DFT results

## grain boundary diffusion of Cl along the Σ5 (310)[001] symmetric tilt grain boundary in fcc Rh
PBEsol results
remark: the same calculation in r2SCAN missed its lab check
migration energy of the substitutional chlorine–rhodium vacancy complex along [001]: 1.41 eV
migration energy of the substitutional chlorine–rhodium vacancy complex along [1-30]: 1.39 eV
E_m of the Cl interstitial/interstitialcy along [1-30]: 1.14 eV